{"formula": "hydrogenated amorphous silicon carbide (a-SiC:H, 42 at.% H, Si40C44H60 cell)", "case": "reaction Si-CH3 + HCl → Si-Cl + CH4 of one molecule with one Si-CH3 bond, at one 1.89 Å bond picked for a low product, with the attacked Si bonded to 4 C, and the leaving C to 3 H and 1 Si at angles of 104°, 109° and 122° to the bond, with the molecule beside it, before it reacts", "xc": "r2SCAN+rVV10", "remark": "the glass is a bond-switching model", "distance between the attacked Si and the leaving C [angstrom]": 1.89, "Si(attacked)–Cl(molecule) distance [angstrom]": 5.80, "distance between the attacking molecule's chlorine and the transferring hydrogen [angstrom]": 1.31, "distance between the leaving C and the transferred H [angstrom]": 5.69}
{"formula": "a-SiCN:H (39 at.% H, Si36N22C28H54)", "case": "reaction Si-C + H2O → Si-OH + H-C of one molecule with one Si-C bond, at one 1.85 Å bond picked as typical, with the attacked Si bonded to 1 H, 1 N and 2 C, and the leaving C to 1 H and 3 Si at angles of 106°, 110° and 116° to the bond, with the molecule beside it, before it reacts", "xc": "r2SCAN+rVV10", "remark": "the glass is a bond-switching model", "distance between the attacked Si and the leaving C [angstrom]": 1.85, "Si(attacked)–O(molecule) distance [angstrom]": 3.81, "distance between the attacking molecule's oxygen and the transferring hydrogen [angstrom]": 0.97, "distance between the leaving C and the transferred H [angstrom]": 5.51}